Compound  Space group  Case  Theory  Remark  Result
TiSn<sub>7</sub>O<sub>16</sub>  Immm  -  r2SCAN  -  energy above the ground-state hull 15 meV/atom; cohesive energy per atom 5.08 eV atom⁻¹; density ρ 6.61 g/cc; formation energy E<sub>f</sub> calculated with spin–orbit coupling (SOC) -2.030 eV atom⁻¹
MgZnSe2  P3m1  interstitial Mg  HSE06  further charges may be stable  (+2/+1) level relative to the valence band maximum 2.63 eV; (+2/+1) level's depth below the conduction band minimum 0.14 eV; (+1/0) level relative to the valence band maximum 2.74 eV; (+1/0) level's depth below the conduction band minimum 0.04 eV
YSnF<sub>7</sub>  P2<sub>1</sub>  (100) face, F termination above F and F  r2SCAN  -  surface formation energy 0.69 J/m2
ordered Hg<sub>0.5</sub>Zn<sub>0.5</sub>S  Cm  Li-on-Hg substitution (Li<sub>Hg</sub>), 2a position with (x, y, z) = (0, 0, 0)  HSE06  -  (+1/-1) level relative to the valence band maximum 0.27 eV; (+1/-1) level's depth below the conduction band minimum 1.25 eV
hexagonal La<sub>2</sub>O<sub>3</sub>  P-3m1  N-on-O substitution (N<sub>O</sub>)  PBE0  N_O(+4) may not be converged; the host may rearrange around N_O(+2)  (+4/+2) level relative to the valence band maximum 2.04 eV
Hf<sub>3</sub>TaC<sub>4</sub>  R-3m  (01-12) face, half a plane of Hf termination above 2 C  r2SCAN  -  direction-averaged surface stress (tensile positive) 0.4 N/m
As<sub>2</sub>Se<sub>3</sub>  C2/m  (201) face, Se termination above Se and As, from the bulk band edges  r2SCAN+rVV10  -  electron affinity 4.57 eV
AuSnAs  C2  (110) face, As termination above Au  r2SCAN+rVV10  -  work function φ 4.83 eV
YTaN<sub>2</sub>  Pnma  -  r2SCAN  -  electronic density of states N(E<sub>F</sub>) with SO coupling 0.10 per eV per atom; cohesive energy per atom with spin-orbit coupling (SOC) 6.92 eV atom⁻¹
Sc3NiC4  Immm  (112) surface, ending in C over Sc  r2SCAN  -  surface formation energy 1.57 J/m2
PtN<sub>2</sub>  Pa-3  (100) face, N termination above Pt, from the bulk band edges  r2SCAN  -  ionization energy 5.62 eV
Cs<sub>3</sub>LiTi<sub>7</sub>O<sub>16</sub>  P1  vanadium-on-Li substitution, Δμ at the growth limit of lowest defect ΔH<sub>f</sub>  r2SCAN with HSE06 band edges  further charges may be stable  defect formation energy with E<sub>F</sub> halfway between the VBM and CBM -3.69 eV
Cu<sub>2</sub>Al<sub>2</sub>TeSe<sub>3</sub>  C2  Co-on-Cu substitution (Co<sub>Cu</sub>)  r2SCAN with HSE06 band edges  further charges may be stable  emission linewidth at 300 K for electron capture by the +1 charge state 0.24 eV
rutile SnO2  P42/mnm  Al on Sn's site next to Nb on Sn's site  r2SCAN  -  binding energy of the complex (positive means attraction) for Al<sub>Sn</sub>[-1] + Nb<sub>Sn</sub>[+1] -> (Al<sub>Sn</sub>–Nb<sub>Sn</sub>)[0] 0.51 eV
Au2O3  Fdd2  interstitial O, in equilibrium with the phases into which the crystal would decompose  r2SCAN with HSE06 band edges  -  defect formation energy with E<sub>F</sub> halfway between the VBM and CBM 1.73 eV
Zn<sub>2</sub>SnO<sub>4</sub>  Cmmm  N-on-O substitution (N<sub>O</sub>), 4g (0.25, 0, 0)  r2SCAN with HSE06 band edges  further charges may be stable  number of unpaired electrons in the 0 charge state 1; number of unpaired electrons in the -1 charge state 0.00